Calculated properties

Within HSE06 ΔSCF on r2SCAN geometries, an O atom (neighbours Zn at 1.91 Å (which has 5 O), Zn at 1.92 Å (4 O), In at 2.24 Å (4 O); 3.1 Å from the defect) at an O vacancy (charge 0; the missing O was bonded to 3 In; nearest metals In at 1.3 Å, In at 1.7 Å, In at 3.4 Å, Zn at 3.5 Å and In at 3.5 Å) in amorphous ternary oxide containing indium and zinc in a mole ratio of 2 to 1 (remark: not checked against measurements; a learned potential made the glass; the structure isn't a minimum in HSE06; it may ionize in a larger cell; includes a lasting rearrangement of the glass) is found to have an O 1s chemical shift in binding energy, referenced to the average of all O sites in the defect-free film of -1.03 eV.
The complex formed by a Ga substitutional on Si and a H interstitial in zinc-blende SiGe in F$\bar{4}$3m, no. 216 (an ordered alloy, charge -1, spin 1/2, about Cs symmetry, nucleus: Ge with 4 Si at 2.39 to 2.40 Å, 5.8 Å from the atom with the most spin, mean of 2 alike) was studied in PBEsol on HSE06 geometries (remark: this charge is never the stable one; probably depends on the cell's size; the isotropic part lacks core polarization), where its isotropic ⁷³Ge hyperfine constant equals -18.3 MHz and its anisotropic ⁷³Ge hyperfine coupling constant b (A∥ = a + 2b) equals -0.17 MHz.
Within HSE06, C on O's site next to Sr on Hf's site in monoclinic HfO2 in P21/c (in its lowest form at each charge) (remark: the supercell may bias an open shell's anisotropy; not checked against measurements) is found to have a formation energy change ΔE$_{form}$ at the VBM for defect charge -1 and a -1.5% hydrostatic change in cell volume of 328 meV, a formation energy change ΔE$_{form}$ at the VBM for defect charge -1 and a +1.5% hydrostatic change in cell volume of -314 meV, a strain-induced shift in formation energy under -2% in-plane biaxial strain on (001), q = -1, E$_F$ = E$_{VBM}$ of 824 meV, a strain-induced shift in formation energy under +2% in-plane biaxial strain on (001), q = -1, E$_F$ = E$_{VBM}$ of -812 meV, a change in defect formation energy at -1% strain under uniaxial stress along [100], charge state -1, Fermi level at the VBM of 193 meV and a change in defect formation energy at +1% strain under uniaxial stress along [100], charge state -1, Fermi level at the VBM of -200 meV.
Within HISS + transition-state theory with a kT/h prefactor, a silicon dangling bond with C_2O back-bonds near the interface of a SiO$_2$ layer on 3C-SiC(001) (0.8 Å into the 3C-SiC from interface 1, total charge 0, reaction: Si• + H2 → Si-H + H) (remark: one path at one site in one model; may include a change elsewhere in the stack; the reactants have a lower arrangement; the same calculation in HSE06 missed its lab check) is found to have a log10 of the forward rate constant (s⁻¹) from the ZPE-corrected barrier at 125 °C of 6.2 and a log10 of the forward rate constant (s⁻¹) from the ZPE-corrected barrier at 400 °C of 9.2.
An O atom (bonded to 3 In and 1 Zn; to 2 In and 1 Zn without the defect; 3.15 Å from the defect) at interstitial H (charge -1; as H on metal; nearest metals In at 2.0 Å, In at 2.0 Å, Ga at 2.6 Å, Zn at 3.2 Å and In at 3.3 Å) in amorphous In-Ga-Zn oxide (In:Ga:Zn = 2:3:1) was studied in HSE06 on r2SCAN geometries (remark: such values missed their lab check; a learned potential made the glass; usually not the lowest form at this charge), where its ¹⁷O quadrupolar coupling constant C_Q equals 2.96 MHz.
gaseous Hf(NMe2)2(OMe) (name: bis(dimethylamido)(methoxo)hafnium) was studied in binary-encounter-Bethe (BEB) theory on G0W0 levels//ωB97X-D3(BJ) (remark: not checked against measurements), where its total EI cross section (8 eV) equals 0.704 Å², its total EI cross section (10 eV) equals 1.83 Å², its total EI cross section (12 eV) equals 3.32 Å², its total EI cross section (15 eV) equals 6.07 Å², its total EI cross section (20 eV) equals 12.1 Å² and its total EI cross section (30 eV) equals 20.4 Å².
Within r²SCAN, an O atom (bonded to 3 Ga; 2.65 Å from the defect) at an O vacancy with one H 3.0 Å away (charge -1; as H on metal; the missing O was bonded to 3 Ga; the metals nearest to the vacant site are Ga at 1.0 Å, Ga at 1.8 Å, Ga at 2.5 Å, Ga at 3.0 Å and Ga at 3.2 Å) in Ga$_2$O$_3$ with an amorphous structure (remark: such values missed their lab check; a learned potential made the glass; metals trap two of the electrons; includes a lasting rearrangement of the glass) is found to have a ¹⁷O quadrupolar coupling constant C_Q of 3.60 MHz and an EFG tensor asymmetry of 0.27.
Within optB88-vdW//rev-vdW-DF2, the reaction RhCl(CO)2* → RhCl(CO)* + CO* on Si-terminated MnP-type RhSi(011) (axes b < a < c) precovered with 7.6 CH3 per nm² (1.58 nm² cell) (remark: the same calculation in rev-vdW-DF2 missed its lab check on clean surfaces' barriers; the surface itself rearranges; the layer rearranges into a higher form than its reference, and a lower one may exist; the search may have missed a lower arrangement of the layer; the barrier may be far too high, as the top wasn't joined to the reactant; no saddle, as the path falls straight to the products) is found to have a forward barrier on the proposed reaction coordinate, measured from the adsorbed reactant of 0.42 eV.
Ir(hfac)(CO)2 adsorbed on Ir(211) precovered with 7.7 NH per nm² (1.82 nm² cell, hfac: hexafluoroacetylacetonate) was studied in optB88-vdW//rev-vdW-DF2 (remark: the same calculation in rev-vdW-DF2 missed its lab check on clean surfaces; an adsorbed state may be short-lived; it may split as it lands; it binds differently on the clean surface), where its change in adsorption energy relative to the clean surface (positive = weaker binding) equals 2.37 eV.
Within HSE06, a K substitutional on Ga in GaAlSb$_2$ in P$\bar{4}$m2, no. 115 (an ordered alloy, with the pure elements as reservoirs) (remark: not checked against measurements) is found to have a defect formation energy E^f for a mid-gap Fermi level of 2.58 eV, a most stable charge state with the Fermi level at midgap of -2 e, an energy of formation for net charge 0 with the electron chemical potential at the VBM of 2.59 eV, an energy of formation for net charge -1 with the electron chemical potential at the VBM of 3.13 eV and an energy of formation for net charge -2 with the electron chemical potential at the VBM of 3.67 eV.
the gas-phase dissociation SbMe2(OSiMe3)⁺ → SbMe2⁺ + OSiMe3 was studied in ωB97M-V//ωB97X-D3(BJ) (remark: not checked against measurements), where its reaction energy for dissociation at 0 K equals 3.16 eV.
Within BEEF-vdW on rev-vdW-DF2 geometries, an ordered monolayer of the carboxylic acid C13H26O2 (R-COOH → RCOO* + ½ H2, R = dodecyl) on unmodified titanium (0001) (4.49 molecules per nm², 1 per cell) (remark: not checked against measurements; r2SCAN+rVV10's magnetism here may be an artefact) is found to have a φ (uncoated substrate) of 4.54 eV.